Crystal  Space group  System  Method  Remark  Result
orthorhombic VIrCoNi  Pmmm, orthorhombic  -  DFT (r2SCAN)  doubtful  density of states within about 0.2 eV of the Fermi energy 0.525 states/eV per atom; avg. Fermi velocity vF 3.570 10⁵ m/s; spin polarization near the Fermi level -58.78 %; max. atomic spin moment ms 1.491 Bohr magnetons; orbital part of the moment on the most strongly magnetic element 0.071 Bohr magnetons
Co4Pd  R-3m  no spin  optB88-vdW  -  density of states within about 0.2 eV of the Fermi energy 2.539 states/eV per atom; E − E(FM start) 228.7 meV per Co atom
rhombohedral Al4BN4P  R3m, rhombohedral  at 1 gigapascals  DFT (r2SCAN)  -  density of states within about 0.2 eV of the Fermi energy 0.106 states/eV per atom
SnGePb8  Imm2  -  WC  -  density of states within about 0.2 eV of the Fermi energy 0.256 states/eV per atom